DFT-r2SCAN predicts that Sc2CoPd (space group #225) has an interband ε_2 at 3 eV of 8.1 and an interband ε_2 at 5 eV of 9.5. DFT-r2SCAN gives HfNi7As2 (space group I4/mmm) an interband ε_2 at 3 eV of 13 and an interband ε_2 at 5 eV of 7.1. DFT-r2SCAN gives Y4Ni4Al (space group C2/m) an interband ε_2 at 0.5 eV of 88, an interband ε_2 at 0.75 eV of 59, an interband ε_2 at 1 eV of 37, an interband ε_2 at 1.25 eV of 24, an interband ε_2 at 1.5 eV of 20 and an interband ε_2 at 2 eV of 18. r²SCAN+rVV10 gives Ga4BiAs3 (space group Amm2) an interband ε_2 at 3 eV of 12 and an interband ε_2 at 5 eV of 12. DFT-r2SCAN predicts that La2Pt4Sn3Bi (space group #115) has an interband ε_2 at 0.5 eV of 70, an interband ε_2 at 0.75 eV of 38, an interband ε_2 at 1 eV of 28, an interband ε_2 at 1.25 eV of 21, an interband ε_2 at 1.5 eV of 22 and an interband ε_2 at 2 eV of 13. DFT-r2SCAN predicts that NiPt5 (space group #123) has an interband ε_2 at 0.5 eV of 110, an interband ε_2 at 0.75 eV of 67, an interband ε_2 at 1 eV of 43, an interband ε_2 at 1.25 eV of 35, an interband ε_2 at 1.5 eV of 30 and an interband ε_2 at 2 eV of 22. DFT-r2SCAN gives YScMo2C3 (space group #8) an interband ε_2 at 0.5 eV of 38, an interband ε_2 at 0.75 eV of 34, an interband ε_2 at 1 eV of 25, an interband ε_2 at 1.25 eV of 24, an interband ε_2 at 1.5 eV of 20 and an interband ε_2 at 2 eV of 15. DFT-r2SCAN predicts that CaAu2Si (space group #63) has an interband ε_2 at 0.5 eV of 37, an interband ε_2 at 0.75 eV of 35, an interband ε_2 at 1 eV of 36, an interband ε_2 at 1.25 eV of 25, an interband ε_2 at 1.5 eV of 16 and an interband ε_2 at 2 eV of 13. DFT-r2SCAN gives LiPrSn (space group #186) an interband ε_2 at 3 eV of 9.3 and an interband ε_2 at 5 eV of 10. DFT-r2SCAN predicts that TiPdPt6 (space group P4/mmm) has an interband ε_2 at 3 eV of 15 and an interband ε_2 at 5 eV of 5.6. DFT-r2SCAN predicts that MnFeZn6 (space group #123) has an interband ε_2 at 3 eV of 12 and an interband ε_2 at 5 eV of 10. DFT-r2SCAN gives YPd2Cu2Ag (space group Imm2) an interband ε_2 at 0.5 eV of 23, an interband ε_2 at 0.75 eV of 36, an interband ε_2 at 1 eV of 50, an interband ε_2 at 1.25 eV of 43, an interband ε_2 at 1.5 eV of 31 and an interband ε_2 at 2 eV of 21. DFT-r2SCAN gives Y4Ru3Pd (space group #123) an interband ε_2 at 3 eV of 11 and an interband ε_2 at 5 eV of 9.1. DFT-r2SCAN gives Y3NbRu4 (space group #123) an interband ε_2 at 3 eV of 19 and an interband ε_2 at 5 eV of 12. DFT-r2SCAN predicts that MgIrPtB (space group Amm2) has an interband ε_2 at 0.5 eV of 20, an interband ε_2 at 0.75 eV of 14, an interband ε_2 at 1 eV of 18, an interband ε_2 at 1.25 eV of 18, an interband ε_2 at 1.5 eV of 17 and an interband ε_2 at 2 eV of 20. DFT-r2SCAN gives La2AgAuSn2 (space group #156) an interband ε_2 at 3 eV of 11 and an interband ε_2 at 5 eV of 8.6. DFT-r2SCAN predicts that HfTiIrPd (space group F-43m) has an interband ε_2 at 0.5 eV of 78, an interband ε_2 at 0.75 eV of 64, an interband ε_2 at 1 eV of 50, an interband ε_2 at 1.25 eV of 22, an interband ε_2 at 1.5 eV of 14 and an interband ε_2 at 2 eV of 9.7. DFT-r2SCAN gives V8Pt (space group #139) an interband ε_2 at 0.5 eV of 103, an interband ε_2 at 0.75 eV of 66, an interband ε_2 at 1 eV of 50, an interband ε_2 at 1.25 eV of 42, an interband ε_2 at 1.5 eV of 33 and an interband ε_2 at 2 eV of 24. DFT-r2SCAN gives LaHfTaIr2 (space group #119) an interband ε_2 at 3 eV of 11 and an interband ε_2 at 5 eV of 11. DFT-r2SCAN gives LaPdGa2Ge (space group #44) an interband ε_2 at 0.5 eV of 6.4, an interband ε_2 at 0.75 eV of 33, an interband ε_2 at 1 eV of 41, an interband ε_2 at 1.25 eV of 39, an interband ε_2 at 1.5 eV of 28 and an interband ε_2 at 2 eV of 23. DFT-r2SCAN gives Y3Ga3Si2 (space group #63) an interband ε_2 at 0.5 eV of 56, an interband ε_2 at 0.75 eV of 41, an interband ε_2 at 1 eV of 27, an interband ε_2 at 1.25 eV of 21, an interband ε_2 at 1.5 eV of 20 and an interband ε_2 at 2 eV of 20. r²SCAN+rVV10 gives Ba4AgTe3 (space group #47) an interband ε_2 at 0.5 eV of 3.2, an interband ε_2 at 0.75 eV of 3.0, an interband ε_2 at 1 eV of 1.7, an interband ε_2 at 1.25 eV of 1.1, an interband ε_2 at 1.5 eV of 0.81 and an interband ε_2 at 2 eV of 0.55. DFT-r2SCAN gives NbVW (space group #74) an interband ε_2 at 3 eV of 20 and an interband ε_2 at 5 eV of 19. DFT-r2SCAN predicts that YGa3 (space group #194) has an interband ε_2 at 0.5 eV of 62, an interband ε_2 at 0.75 eV of 32, an interband ε_2 at 1 eV of 35, an interband ε_2 at 1.25 eV of 42, an interband ε_2 at 1.5 eV of 46 and an interband ε_2 at 2 eV of 39. DFT-r2SCAN predicts that NbGe (space group #63) has an interband ε_2 at 3 eV of 16 and an interband ε_2 at 5 eV of 13. DFT-r2SCAN gives Rh2NbSi (space group #123) an interband ε_2 at 0.5 eV of 19, an interband ε_2 at 0.75 eV of 20, an interband ε_2 at 1 eV of 22, an interband ε_2 at 1.25 eV of 26, an interband ε_2 at 1.5 eV of 30 and an interband ε_2 at 2 eV of 22. DFT-r2SCAN predicts that LaAuGe3 (space group I4mm) has an interband ε_2 at 3 eV of 16 and an interband ε_2 at 5 eV of 6.1. DFT-r2SCAN predicts that SrCuSn4 (space group #11) has an interband ε_2 at 3 eV of 11 and an interband ε_2 at 5 eV of 4.8. DFT-r2SCAN predicts that Mn3Pd4Al (space group #139) has an interband ε_2 at 3 eV of 14 and an interband ε_2 at 5 eV of 5.8. DFT-r2SCAN predicts that Hf3Ti3CoTe2 (space group #189) has an interband ε_2 at 3 eV of 16 and an interband ε_2 at 5 eV of 8.1. DFT-r2SCAN gives Mg8Rh2Ag (space group #12) an interband ε_2 at 0.5 eV of 67, an interband ε_2 at 0.75 eV of 57, an interband ε_2 at 1 eV of 32, an interband ε_2 at 1.25 eV of 25, an interband ε_2 at 1.5 eV of 20 and an interband ε_2 at 2 eV of 17. DFT-r2SCAN predicts that Ca6IrAg5 (space group Cmmm) has an interband ε_2 at 3 eV of 4.7 and an interband ε_2 at 5 eV of 4.4.